Simulation summary

CaMgBiCl (R-3m, no. 166) by PET-MAD-S 1.6+D3(BJ) (machine-learned potential) => B_0 41 GPa
Sr4PbS5 (I4/mmm, no. 139) by PET-MAD-S 1.6 (machine-learned potential) (remark: without LO-TO splitting) => highest-frequency Γ mode without LO–TO splitting 264 cm^-1
NiIr7 (Fm-3m, no. 225) by DFT-PBEsol => B_0 362 GPa
HfThCl8 (I-4m2, no. 119), +1.5% biaxial strain parallel to (110) by DFT-r2SCAN => strain perpendicular to the (110) plane -1.266 %
ordered InAs0.75Sb0.25 (R3m, no. 160), -1.5% biaxial strain parallel to (0001) by PET-OMAD-S (machine-learned potential) => total energy per atom referenced to zero strain 4.257 meV atom⁻¹, average in-plane stress (σ_xx + σ_yy)/2 (tensile > 0) -1.549 GPa
zinc monoxide (F-43m, no. 216), -0.8% axial strain in the [110] direction by mBEEF => computed direct band gap 1.296 eV [lab value: unstrained ZnO (zinc blende, F-43m): band gap 3.27 eV]
Ag2GeS3 (Cc, no. 9), -0.5% biaxial strain parallel to (010) by DFT-r2SCAN => total energy per atom referenced to zero strain 0.262 meV atom⁻¹, average in-plane stress (σ_xx + σ_yy)/2 (tensile > 0) -0.378 GPa
BaSnS2 (Pm, no. 6) by DFT-PBEsol (remark: doubtful) => average electronic part of the relative permittivity 9.734, mean long-wavelength refractive index 3.120
NaAgLi2ZrO4 (Cm) by SG4 (remark: doubtful) => harmonic mean of the directional hole effective masses 2.743 m0
magnesium gallium selenide (R-3m, no. 166) by rev-vdW-DF2 => elastic stiffness constant C33 44.06 GPa, elastic stiffness constant C44 12.24 GPa, Poisson's ratio (Voigt–Reuss–Hill average) 0.269
Pb6CdSTe6 (R3m, no. 160) by GFN1-xTB (tight binding) => atomic volume 28.9 Å³ per atom
Sr2AuP (R-3m, no. 166) by PBEsol0 => computed direct band gap 1.550 eV